formula & system & method & remark & indium-115 quadrupolar coupling C_Q [MHz] & asymmetry parameter η of the electric field gradient tensor \\
\hline
low-density non-crystalline InGaZnO4 (mass density 4.75 g/cm³) & In atom (bonded to 4 O at 2.01 to 2.12 Å), quenched sample no. 6, free of defects & DFT-r2SCAN & such values missed their lab check, which had only other elements; a learned potential made the glass; the sign means little, as η is near 1 & 290 & 0.92 \\